Simulation summary

an uncharged 180° domain wall in an NbOI2-type monolayer of NbOCl2 (started between two pairs of chains, two walls per 4 cells) was studied in GGA-PBEsol (remark: not checked against measurements; the wall may be at a saddle, and functionals differ widely), where its wall energy (negative if stripes are preferred) equals 0.33 meV/Å, its wall width (from the steepest gradient between rows) equals 3.8 Å and its peak polar displacement between the walls as a share of the uniform layer's equals 1.
an uncharged 180° domain wall in an SnS-type monolayer of GeS (started on a row with an upper metal, two walls per 10 cells) was studied in r2SCAN+rVV10 (remark: not checked against measurements; the wall may be at a saddle, and functionals differ widely), where its wall energy (negative if stripes are preferred) equals 224.38 meV/Å, its wall width (from the steepest gradient between rows) equals 4.2 Å and its peak polar displacement between the walls as a share of the uniform layer's equals 1.08.
Within r2SCAN+rVV10, an uncharged 180° domain wall in an NbOI2-type monolayer of NbOI2 (at +2% strain along the metal-oxygen chain axis with the other axis held, started within a pair of chains, two walls per 2 cells) (remark: not checked against measurements; the wall may be at a saddle, and functionals differ widely) is found to have a wall energy (negative if stripes are preferred) of 1.43 meV/Å and a peak polar displacement between the walls as a share of the uniform layer's of 0.99.
Within r2SCAN+rVV10, an uncharged 180° domain wall in an SnS-type monolayer of SnS (at -2% strain along the armchair axis with the other axis held, started between two rows, two walls per 10 cells) (remark: not checked against measurements; the wall may be at a saddle, and functionals differ widely) is found to have a wall energy (negative if stripes are preferred) of 45.00 meV/Å, a wall width (from the steepest gradient between rows) of 5.6 Å and a peak polar displacement between the walls as a share of the uniform layer's of 0.99.